{"formula": "3C-SiC", "sg": "F-43m", "case": "Au on C's site, charge +3, no free-carrier scattering, 1e20 defects/cm³", "xc": "HSE06 (partly with r2SCAN force constants) + T-matrix and Boltzmann transport", "remark": "the same calculation in r2SCAN missed its lab check on dopants that give free carriers; the defect's scattering is probably a little low; from a small supercell, whose images affect the defect strongly", "drop in κ_lat at T = 300 K [%]": 70, "additional thermal resistivity at 300 K [m K/kW]": 4.3}